α-quartz silica (P3₂21, #154), Al–Cu complex (Al_Si–Cuᵢ), charge +1, spin 1/2, about C1 symmetry, nucleus: O with 1 Si at 1.64 Å, 1 Al at 1.81 Å and 1 Cu at 1.99 Å, 1.99 Å from the atom with the most spin; r2SCAN on HSE06 geometries (remark: in a test radical the isotropic part was over 25% off the all-electron value); isotropic ¹⁷O hyperfine coupling a -49.9 MHz; axial ¹⁷O hyperfine coupling b (A∥ = a + 2b) -17.5 MHz
aqueous reaction Si(NHSiH₃)₂(NH₂)-NH₂ + OH⁻ (Si–N scission, SiN_x cluster model), 3 further explicit waters, etchant at 1 mol/L, associative path; LC-ωPBE-D3(BJ)/SMD//B3LYP-D4 (remark: this method missed its lab check; ωB97M-V's Si-N barriers are far below those from measured etch rates); Gibbs energy barrier at 25 °C (largest rise from the reactants or any minimum reached first) 64.1 kJ/mol; log10 of the Eyring rate per bond in s⁻¹ (25 °C, 1 mol/L of etchant) 1.6
the gas-phase insertion SiH2Cl2 + SiF2 → SiHCl2SiHF2; transition-state theory with Eckart tunneling on PBE0-D3(BJ)//ωB97X-D3(BJ) (remark: the same calculation in ωB97M-V missed its lab check on rates; may be far slower at low pressure); log10 of the rate constant in cm³ molecule⁻¹ s⁻¹ (100 °C, high-pressure limit) -26.7; log10 of the rate constant in cm³ molecule⁻¹ s⁻¹ (200 °C, high-pressure limit) -24.1; log10 of the rate constant in cm³ molecule⁻¹ s⁻¹ (300 °C, high-pressure limit) -22.3; log10 of the rate constant in cm³ molecule⁻¹ s⁻¹ (400 °C, high-pressure limit) -21.1
originally adsorbate-free Si(100) with buckled dimer rows in p(2×2) order, with 6.8 Br nm⁻² added by adsorption, reaction Br(g) → Br(surface), 1.18 nm² cell; r2SCAN+rVV10 (remark: this method missed its lab check on metals); mean reaction energy (from zero up to this coverage) -3.63 eV
CO/fluorinated rutile-SnO₂(110) (F_t 4.7 nm⁻², F_br 4.7 nm⁻²), coverage 0.78 per nm², intact; ωB97M-V//r2SCAN+rVV10 (remark: not checked against measurements; depends on the slab's thickness); adsorption energy (negative if bound) -0.22 eV
ScF₃(100) (5-fold-coordinated site), ligand transfer F* + BCl3 → Cl* + BFCl2, which hands Cl to a top Sc atom (originally bonded to 5 F), 1.62 nm² cell; RPBE//r2SCAN+rVV10 (remark: r2SCAN+rVV10 missed its lab check on barriers; a higher saddle may lie on the way; a lower path may exist; the saddle covers only part of the step); reverse barrier (from the adsorbed products) 0.69 eV
gas-phase dissociative electron attachment e⁻ + Ti(C5Me5)(OMe)3 → Ti(OMe)3 + C5Me5⁻; B2GP-PLYP-D3(BJ)//ωB97X-D3(BJ) (remark: not checked against measurements); thermochemical threshold energy at 0 K 1.97 eV
clean Si-Co-Si trilayer-terminated CoSi₂(111), Co atom (in C4CoO4; bonded to 4 C, and to Si of the surface; Co-C 1.76 to 1.83 Å, Co-surface Si 2.46 Å) of reacted Co2(CO)8 (split into 2 × C4CoO4 (on Co and Si)), coverage 0.91 per nm²; r2SCAN on r2SCAN+rVV10 geometries (remark: other products may be lower); Bader charge of Co (ground state) 0.46 e; Bader charge of Co (with the core hole, counting its charge) 0.34 e; adsorbate's gain of Bader electrons with the core hole (which overstates the charge transfer) 0.88
one Hf-for-Al substitution 5.4 Å deep in Al₃Ti(110) with Al termination; r2SCAN+rVV10 on rescaled rev-vdW-DF2 geometries (remark: the same calculation in rev-vdW-DF2 missed its lab check on pure metals); substitution energy (Hf taken from solid Hf, Al returned to solid Al) 1.26 eV
amorphous Si₃N₄ film surface with NH₂ and NH site densities of 4.3 and 4.3 nm⁻², respectively, reaction N-H* + BCl3 → N-BCl2* + HCl, 1.16 nm² cell, gas at 10 Pa; transition-state theory on ωB97M-V//r2SCAN+rVV10 (remark: r2SCAN+rVV10 missed its lab check on sticking probabilities; includes a surface proton's move; its edge-sharing tetrahedra may be unusually reactive; one patch of a glass that a learned potential made; the adsorbed by-product has given its proton to another atom; the slab has a lower form); log10 of the net rate per site in s⁻¹, ignoring competing reactions (150 °C) 3.9; log10 of the net rate per site in s⁻¹, ignoring competing reactions (250 °C) 4.3; log10 of the net rate per site in s⁻¹, ignoring competing reactions (350 °C) 4.3; log10 of the net rate per site in s⁻¹, ignoring competing reactions (450 °C) 4.3
vacancy of O at the head-to-tail 90° domain wall on (101) in tetragonal PbTiO3, charge +2, defect at (0, 0.5, 0.5) of the non-polar parent's cell, one defect per 89 Å² of wall; r2SCAN+rVV10 (remark: not checked against measurements; the periodic cell distorts the wall's potential step; uncorrected for its images' field, which can attract the wall); binding energy to the wall (positive if they attract) 0.064 eV; size of its energy difference between the two domains 0.266 eV
wurtzite GaN alloyed with Mg and Si at 12.5% and 12.5% of the cation sites, respectively, stress-free, one quasi-random Ga36Mg6Si6N48 cell; DFT-PBEsol (remark: not checked against measurements); longitudinal sound speed along c at open circuit 8.13 km/s
bare RuAl(110), surface Ru atom (bonded to 6 Al and 4 Ru, and to O of the adsorbate; 0.1 Å above the adsorbate-free surface's top heavy atom) beside intact adsorbed H2O2, coverage 1.00 per nm²; RPBE ΔSCF on r2SCAN+rVV10 geometries (remark: its lab check passed, but had no case like this; its calibration, in a metal, may not carry over; at best metastable, as a reacted form is lower); core-level Ru 3d5/2 binding energy (from the Fermi level, calibrated to one measured line) 278.86 eV
polar orthorhombic (Pca21) ZrO2 with Ga on 6.25% of the cation sites and Ta on 6.25% of the cation sites, stress-free, one quasi-random Zr28Ga2Ta2O64 cell, single domain, axis 1 the long one and 3 along the polarization as counted from fluorite; DFT (LDA) (remark: not checked against measurements); piezoelectric constant e33 -1.91 C/m²; piezoelectric constant e31 -1.77 C/m²; piezoelectric constant e32 -1.96 C/m²; piezoelectric constant e15 -0.25 C/m²; piezoelectric constant e24 0.91 C/m²
O dangling bond on a single Si near the SiO₂/Si(001) interface (model 4), 3.1 Å into the amorphous SiO2 from interface 2; hybrid DFT (HSE06) (remark: one site in one model; shallow levels aren't counted; a metastable neutral radical may be missing); stable charge across the gap of Si -1 e
clean molybdenum (110) versus OH-terminated amorphous SiO₂ (4.1 OH/nm²), initial uptake of MoCl5 after the inhibitor ethanol (100 Pa; a full layer wherever it stays), precursor at 10 Pa; transition-state theory on optB88-vdW//r2SCAN+rVV10 (no better than guessing on published processes) (remark: r2SCAN+rVV10 missed its lab check on sticking probabilities; first steps on ideal surfaces, not a film's selectivity; one patch of a glass that a learned potential made; the slab has a lower form; this approach missed its lab check on selectivity; uptake on Mo(110) is rough); log10 of the uptake rate on Mo(110) over that on SiO2 (250 °C) 0.0